Ta$_{2}$HfW$_{3}$ (Cmmm), constrained to the Ta$_{2}$NbW$_{3}$ lattice by optB88-vdW => electronic DOS in a window of about ±0.2 eV centered on the Fermi energy 0.926 states/eV per atom
RbLiZnF$_{6}$ (P312) by WC (remark: doubtful: a missing or small moment may come from starting with too little spin, or none) => electronic DOS in a window of about ±0.2 eV centered on the Fermi energy 1.627 states/eV per atom
Sc$_{3}$GaC (P6$_{3}$/mmc) by PBEsol => electronic DOS in a window of about ±0.2 eV centered on the Fermi energy 0.305 states/eV per atom, G$_{H}$ 45.73 GPa, E$_{VRH}$ 113.9 GPa, single-crystal elastic constant C11 183.8 GPa, single-crystal elastic constant C12 35.66 GPa, single-crystal elastic constant C13 33.16 GPa
Cd$_{2}$Ag$_{3}$ (Immm), uniaxial strain ∥ [001]: -3% by PBEsol => electronic DOS in a window of about ±0.2 eV centered on the Fermi energy 0.277 states/eV per atom, strain energy 4.331 meV per atom, uniaxial stress (+ tensile, − compressive) -2.700 GPa
BaSrAuGe (R3m) by r2SCAN => electronic DOS in a window of about ±0.2 eV centered on the Fermi energy 0.704 states/eV per atom, average band velocity magnitude at E$_{F}$ 3.012 10⁵ m/s, Drude plasma energy ħω_p averaged over directions 2.391 eV, ab-plane unscreened plasma frequency 2.843 eV, ω$_{p}$ ∥ c 0.992 eV, ρ$_{0λ}$ averaged over transport directions 31.79 10⁻¹⁶ Ω m²
YPd$_{3}$P (I4mm) by mBEEF => electronic DOS in a window of about ±0.2 eV centered on the Fermi energy 0.550 states/eV per atom
FeMn$_{4}$Ge$_{3}$ (P4/mmm) by HSEsol => electronic DOS in a window of about ±0.2 eV centered on the Fermi energy 0.380 states/eV per atom, spin polarization near E$_{F}$ -32.53 %, maximum local spin moment 4.356 μ_B
Ca$_{2}$O$_{2}$Cl$_{3}$ (C2/m) by r2SCAN => electronic DOS in a window of about ±0.2 eV centered on the Fermi energy 0.632 states/eV per atom
BaMgAg$_{2}$In (I-4m2) by HISS => electronic DOS in a window of about ±0.2 eV centered on the Fermi energy 0.453 states/eV per atom
LaAgGa$_{2}$ (R-3m) by r2SCAN => electronic DOS in a window of about ±0.2 eV centered on the Fermi energy 0.413 states/eV per atom, average band velocity magnitude at E$_{F}$ 6.047 10⁵ m/s, Drude plasma energy ħω_p averaged over directions 4.372 eV, ab-plane unscreened plasma frequency 4.660 eV, ω$_{p}$ ∥ c 3.730 eV, ρ$_{0λ}$ averaged over transport directions 16.60 10⁻¹⁶ Ω m²
MgNbCo$_{2}$ (P4/mmm) by AM05 => electronic DOS in a window of about ±0.2 eV centered on the Fermi energy 0.881 states/eV per atom, spin polarization near E$_{F}$ 24.13 %, maximum local spin moment 0.293 μ_B
Lu$_{3}$Al (Pm-3m) by HSE06 => electronic DOS in a window of about ±0.2 eV centered on the Fermi energy 0.618 states/eV per atom, average band velocity magnitude at E$_{F}$ 5.406 10⁵ m/s
Nb$_{3}$Al$_{5}$ (Cmmm) by HSE06 => electronic DOS in a window of about ±0.2 eV centered on the Fermi energy 0.345 states/eV per atom
TaCuGe$_{2}$ (P4/nmm) by r2SCAN => electronic DOS in a window of about ±0.2 eV centered on the Fermi energy 0.242 states/eV per atom
CdYZn$_{4}$ (P6/mmm) by HISS => electronic DOS in a window of about ±0.2 eV centered on the Fermi energy 0.377 states/eV per atom
V$_{2}$Tl (I4/mmm) by rSCAN => electronic DOS in a window of about ±0.2 eV centered on the Fermi energy 0.640 states/eV per atom, average band velocity magnitude at E$_{F}$ 3.841 10⁵ m/s